Calculated properties

We ran r2SCAN+rVV10 on the etch step (*As)2(*AsF)GaF → the surface without it + GaF(g) (GaF leaving; once the site has reacted with 1 F2) on pristine GaAs(110) (in-plane cell area of 1.35 nm²) (remark: a structure isn't fully relaxed; it's only for a move to another site; the saddle may be that of another motion) and found that its Ga-As distance at the transition state (a bond that the reaction breaks, shortest of 3) is 2.97 Å and its Ga-As distance at the transition state (a bond that the reaction breaks, longest of 3) is 5.33 Å.